Formula; Case; Theory; Remark; Segregation-induced change in GB specific resistance [fΩ m²]; Area-normalized resistance [fΩ m²]; Mean electron reflection probability [%]; Landauer conductance per unit area [×10¹⁵ S/m²]
Ti at the Σ11 (113)[1-10] symmetric tilt grain boundary in fcc Cu; substituting for Cu, 3.14 solute atoms per nm²; LAK + Landauer transport; "the same calculation in r2SCAN missed its lab check on pure metals' clean boundaries; may not be converged"; 0.622; 0.689; 43.8; 0.6359